Calculated properties

Q: What does PET-MAD-S 1.6+D3(BJ) (machine-learned potential) give for Hf4PtS8Se2 (Cm)?
A: The enthalpy of formation is -1.52 eV atom⁻¹.